Simulation summary

Boltzmann equation in r²SCAN+rVV10, with K's mass set to 85.5 predicts that potassium aluminum telluride (KAlTe2) (I4/mcm, No. 140) (temperature: 300, mass of: K, mass: 85.5) has a directionally averaged κ_L at room temperature from the r2SCAN phonon BTE with one element's mass altered of 1.97 W m⁻¹ K⁻¹, a r2SCAN Boltzmann-transport lattice thermal conductivity κ_l along the best-conducting direction at room temperature after mass substitution on one element of 3.75 W m⁻¹ K⁻¹, a lattice thermal conductivity along the least conductive direction at room temperature (BTE, r2SCAN, one element's atomic mass modified) of 1.08 W m⁻¹ K⁻¹, a r2SCAN-BTE phonon thermal conductivity anisotropy factor (highest/lowest direction) at room temperature after changing the atomic mass of one element of 3.49, an isotopically pure average lattice thermal conductivity at room temperature (r2SCAN, BTE, one element's mass changed) of 1.99 W m⁻¹ K⁻¹ and a mean phonon Γ/ω at room temperature (r2SCAN BTE, atomic mass of one species altered) of 1.43 %.
HSE06, on the structure from r²SCAN+U predicts that scandium vanadium oxide (ScV2O6) (Cm, No. 8) has an ε_∞ (HSE06) of 4.10.
G0W0 from r²SCAN, with spin-orbit coupling where it matters, at 300 K predicts that ordered Ga0.25Al0.75N (Pmn2_1, No. 31) has a DOS mass of holes m_dh from G0W0 quasiparticle bands of 1.87 mₑ.
r²SCAN, from the Fermi surface predicts that AlTi3N2 (P63/mmc) has a mean plasma frequency of 2.69 eV.